At the r2SCAN meta-GGA level, gamma-pentaniobium trisilicide shows a free-carrier plasma energy without interband screening of 2.38 eV, a minimum principal-axis bare plasma energy ħω_p,min of 2.08 eV, a ħω of the lowest plasmon of 20.37 eV, a solar absorptance of an opaque sample of 42 %, a luminous transmittance of a 10 nm thick film of 19 % and a width of the hyperbolic region of 0.00 eV.
At the r2SCAN meta-GGA level, Fe3GeNi12 (space group P4/mmm) shows a bulk modulus K of 211 GPa.
According to r2SCAN meta-GGA, PuAlB4 (space group Pbam) has an average volume of plutonium atoms by Bader partitioning of 17.0 Å³, an average volume of aluminum atoms by Bader partitioning of 4.8 Å³ and an average volume of boron atoms by Bader partitioning of 9.9 Å³.
At the r2SCAN+rVV10 level, MoSe4V (space group P-6m2) shows a ΔH_f of -0.80 eV atom⁻¹.
At the r2SCAN meta-GGA level, YZn5Zr4 (space group P4/mmm) shows an average volume of yttrium atoms by Bader partitioning of 17.0 Å³, an average volume of zirconium atoms by Bader partitioning of 17.1 Å³ and an average volume of zinc atoms by Bader partitioning of 21.1 Å³.
According to r2SCAN+rVV10 shifted to the HSE06 gap, CsK2SbS4 (space group I-42m) has a lowest photon energy with direct absorption coefficient α_dir ≥ 1 μm⁻¹ of 3.81 eV, a computed absorption edge offset above E_g of 0.23 eV, a lowest photon energy with direct absorption coefficient α_dir ≥ 10 μm⁻¹ of 4.01 eV, a direct-transition absorption coefficient α(589 nm) of 0.00 per μm and a photovoltaic efficiency limit of a 0.5 μm film from direct optical transitions of 0.3 %.
At the r2SCAN+rVV10 level, At2InTl (space group R-3m) shows a ΔH_f of -0.45 eV atom⁻¹.
At the r2SCAN+U level, Cr3LiMn2O8 (space group R3m) shows a conduction-band effective mass of 1.20 m₀.
At the r2SCAN meta-GGA level, Mn2Ni9Ir (space group P4/mmm) shows an orbital-resolved DOS at E_F for Mn 3d (eV⁻¹ per Mn atom) of 0.13, an orbital-resolved DOS at E_F for Ni 3d (eV⁻¹ per Ni atom) of 0.62 and an orbital-resolved DOS at E_F for Ir 5d (eV⁻¹ per Ir atom) of 0.88.
According to r2SCAN meta-GGA, CaAgF3 (space group Pnma) has an electric field gradient V_zz at Ag of -4.46 ×10²¹ V/m², a (V_xx − V_yy)/V_zz at the Ag site of 0.27, an electric field gradient V_zz at Ca of 1.28 ×10²¹ V/m², a (V_xx − V_yy)/V_zz at the Ca site of 0.05, a Ca quadrupolar coupling constant C_Q (absolute value) of 1.27 MHz and a highest NQR transition frequency for Ca of 0.271 MHz.
According to r2SCAN meta-GGA, CsO8W2Y (space group P-3m1) has an O 2p PDOS per atom integrated over occupied states of 4.8 and a mean energy of the filled oxygen 2p states measured from the valence band edge of -1.61 eV.
According to r2SCAN meta-GGA, InNi4Sb (space group Cmcm) has a shortest Ni–Ni distance of 2.42 angstrom, a minimum Ni–Sb interatomic distance of 2.55 angstrom and a minimum Ni–In interatomic distance of 2.64 angstrom.
According to r2SCAN meta-GGA, AgBiCdF6 (space group P-6) has an energy spacing of the two uppermost valence bands of 0.00 eV.
According to r2SCAN meta-GGA, AlRu2Si (space group Fm-3m) has a mean Bader charge on ruthenium atoms of -1.42 e, a mean Bader charge on aluminum atoms of 2.21 e and a mean Bader charge on silicon atoms of 0.63 e.
At the r2SCAN+rVV10 level, Ge2Se3TeY6 (space group C2/m) shows a minimum Y–Ge interatomic distance of 2.82 angstrom, a minimum Y–Se interatomic distance of 2.85 angstrom and a minimum Y–Te interatomic distance of 3.04 angstrom.
According to r2SCAN+rVV10, C20H28N8Na2NiO6 (space group P-1) has an average volume of sodium atoms by Bader partitioning of 8.8 Å³, an average volume of nickel atoms by Bader partitioning of 8.4 Å³, an average volume of carbon atoms by Bader partitioning of 8.7 Å³, an average volume of oxygen atoms by Bader partitioning of 16.0 Å³, an average volume of nitrogen atoms by Bader partitioning of 17.4 Å³ and an average volume of hydrogen atoms by Bader partitioning of 6.8 Å³.